Computed values

With GFN1-xTB (tight binding), we obtain for Cu3Br2I (space group I4/mmm) a wavenumber of the lowest-lying optical phonon at the Brillouin zone centre (negative if imaginary) of 38.18 cm⁻¹.

With DFT-PBEsol, we obtain for B2 WMo (space group Pm-3m) (-1.5% uniaxial strain along [111]) a wavenumber of the lowest-lying optical phonon at the Brillouin zone centre (negative if imaginary) of 186.0 cm⁻¹.